Simulation summary

Compound  Symmetry  System  Theory  Remark  Result
Cu2O3Pb  Cmmm  -  HSE12  -  density of states within about 0.2 eV of the Fermi energy 0.206 states/eV per atom
AlIn3N3P  P3m1  -  HSE12  -  density of states within about 0.2 eV of the Fermi energy 0.064 states/eV per atom
Sn2Zn  Fm-3m  -  r²SCAN+rVV10  doubtful: the k-mesh, or the interpolation on it, may be too coarse  density of states within about 0.2 eV of the Fermi energy 0.152 states/eV per atom; Fermi-surface average of v_F 7.066 10⁵ m/s
GeNiSc  P-62m  -  HSE06 hybrid DFT  -  density of states within about 0.2 eV of the Fermi energy 0.441 states/eV per atom
Zn4GaSn  Pmmm  -  r2SCAN meta-GGA  -  density of states within about 0.2 eV of the Fermi energy 0.310 states/eV per atom; unscreened plasma energy averaged over polarisation directions 10.47 eV; directionally averaged resistivity–mean free path product 6.837 10⁻¹⁶ Ω m²
Ag2CdSc3  P4/mmm  -  r2SCAN meta-GGA  -  density of states within about 0.2 eV of the Fermi energy 0.687 states/eV per atom
1T-NbSe2  -  under +1.8% shear between [11-20] and [0001]  r²SCAN+D3(BJ)  -  density of states within about 0.2 eV of the Fermi energy 0.599 states/eV per atom; Fermi-surface average of v_F 4.555 10⁵ m/s; E_strain 0.452 meV/atom; shear stress 0.315 GPa
SiTa2  I4/mcm  -  r2SCAN meta-GGA  -  density of states within about 0.2 eV of the Fermi energy 0.500 states/eV per atom; shear modulus (VRH average) 119.6 GPa; modulus of elasticity (Hill average) 305.5 GPa; single-crystal elastic constant C11 358.1 GPa; single-crystal elastic constant C12 174.9 GPa; single-crystal elastic constant C13 159.1 GPa
GeSb2Se2Te2  R-3m  under biaxial strain of -2% in the (10-10) plane  HSE06 hybrid DFT  -  density of states within about 0.2 eV of the Fermi energy 0.079 states/eV per atom; E_strain 7.482 meV/atom; mean biaxial stress (tension positive) -1.958 GPa
LaS2Y  R-3m  -  HISS  -  density of states within about 0.2 eV of the Fermi energy 0.361 states/eV per atom; Fermi-surface average of v_F 7.403 10⁵ m/s
CuPtY2  Amm2  -  LDA (VWN)  -  density of states within about 0.2 eV of the Fermi energy 0.651 states/eV per atom; Fermi-surface average of v_F 4.137 10⁵ m/s
SrLa  P-3m1  on the lattice of CaLa  r2SCAN meta-GGA  -  density of states within about 0.2 eV of the Fermi energy 1.165 states/eV per atom; unscreened plasma energy averaged over polarisation directions 2.388 eV; Drude ħω_p (ab-plane component) 2.358 eV; c-axis Drude plasma frequency 2.447 eV; directionally averaged resistivity–mean free path product 29.30 10⁻¹⁶ Ω m²; ab-plane ρ × λ 28.80 10⁻¹⁶ Ω m²
InSn  P4/mmm  pressurized to 1 GPa  DFT (PBEsol)  -  density of states within about 0.2 eV of the Fermi energy 0.495 states/eV per atom; Fermi-surface average of v_F 11.74 10⁵ m/s
Au2MgScY  I-4m2  -  AM05  -  density of states within about 0.2 eV of the Fermi energy 0.938 states/eV per atom
AlSiTi  P-62m  at the lattice parameters of ScAlSi  DFT (PBEsol)  -  density of states within about 0.2 eV of the Fermi energy 0.872 states/eV per atom
cubic SiV3  -  [110] axis strained uniaxially by -1%  DFT (PBEsol)  -  density of states within about 0.2 eV of the Fermi energy 1.494 states/eV per atom; E_strain -0.139 meV/atom; σ (uniaxial, tension positive) -0.934 GPa
MoRh2Al3  P4/mmm  -  HSE06 hybrid DFT  -  density of states within about 0.2 eV of the Fermi energy 0.390 states/eV per atom
InRuZnZr  F-43m  at the lattice parameters of ZrCoZnIn  DFT-LDA  -  density of states within about 0.2 eV of the Fermi energy 0.802 states/eV per atom; Fermi-surface average of v_F 3.241 10⁵ m/s
TiW  Fd-3m  -  DFT-LDA  -  density of states within about 0.2 eV of the Fermi energy 1.484 states/eV per atom
NbPd4Ta  Pmmm  -  optB88-vdW  -  density of states within about 0.2 eV of the Fermi energy 0.620 states/eV per atom
MgScSi2  P4/mmm  -  HISS  -  density of states within about 0.2 eV of the Fermi energy 0.386 states/eV per atom; Fermi-surface average of v_F 7.348 10⁵ m/s; shear modulus (VRH average) 39.51 GPa; modulus of elasticity (Hill average) 102.9 GPa; single-crystal elastic constant C11 109.9 GPa; single-crystal elastic constant C12 73.21 GPa
C3Ta2TiV  R3m  -  DFT-LDA  -  density of states within about 0.2 eV of the Fermi energy 0.627 states/eV per atom
As3Ga3NSb  Pmm2  -  rev-vdW-DF2  -  density of states within about 0.2 eV of the Fermi energy 0.454 states/eV per atom
Cu3Ge2SiTi3  P-62m  at the lattice parameters of Sc3Cu3SiGe2  DFT-LDA  -  density of states within about 0.2 eV of the Fermi energy 0.876 states/eV per atom
SSn2  P63/mmc  -  mBEEF  -  density of states within about 0.2 eV of the Fermi energy 0.367 states/eV per atom
Ag9Au  P4/mmm  -  MGGAC  doubtful  density of states within about 0.2 eV of the Fermi energy 0.236 states/eV per atom
LaCaNi4In2  P-6m2  -  r2SCAN meta-GGA  -  density of states within about 0.2 eV of the Fermi energy 0.639 states/eV per atom
AlLuOY2  P4/mmm  pressurized to 5 GPa  DFT (PBEsol)  -  density of states within about 0.2 eV of the Fermi energy 0.532 states/eV per atom
CoFePt4Ta2  Cmmm  -  vdW-DF-cx  -  density of states within about 0.2 eV of the Fermi energy 0.725 states/eV per atom; spin polarization P close to the Fermi level -53.45 %; largest on-site spin moment 2.274 Bohr magnetons
CuPt6Sb  Fm-3m  -  vdW-DF-C09  -  density of states within about 0.2 eV of the Fermi energy 0.743 states/eV per atom
IrPt2  I4/mmm  -  r2SCAN meta-GGA  -  density of states within about 0.2 eV of the Fermi energy 1.687 states/eV per atom; Fermi-surface average of v_F 3.798 10⁵ m/s; unscreened plasma energy averaged over polarisation directions 7.919 eV; Drude ħω_p (ab-plane component) 7.914 eV; c-axis Drude plasma frequency 7.930 eV; directionally averaged resistivity–mean free path product 3.945 10⁻¹⁶ Ω m²
Al4AuInY  P4/mmm  at the lattice parameters of YRhInAl4  AM05  -  density of states within about 0.2 eV of the Fermi energy 0.314 states/eV per atom